Simulation summary

According to r2SCAN+rVV10, the reaction H2(g) + F* → H* + HF(g) (exchange with a surface group; the two bonds swap partners) at a surface Ge atom on Ge(001)-(2×1)-F surface (2.56 nm² slab cell) has a length of the new H-Ge bond in the product of 1.53 Å.